Simulation summary

## SnSSe (Se-Sn-S from the bottom) on HfSe2 bilayer midway between AbC AcB and AbC BaC stacking, sites lettered from the bottom, anions in capitals, strained to a common lattice
rev-vdW-DF2 results
remark: not checked against measurements; sensitive to the choice of valence shells
stacking energy ΔE_stack relative to the AbC AcB registry: 21.63 meV per unit cell
interlayer gap Δz between the interfacial atomic planes: 3.183 angstrom